Computed values

We ran r²SCAN+D3(BJ) on the (010) surface of Mg5 Rh6 Sn1 (space group Cmmm, orthorhombic) (13.1-Å-thick slab) and found that its surface formation energy is 2.17 J/m2.
We ran r²SCAN on the (10-10) surface of Al3 Nb2 Pt1 (space group P6₃/mmc, hexagonal) (13.5-Å-thick slab) and found that its surface formation energy is 2.08 J/m2.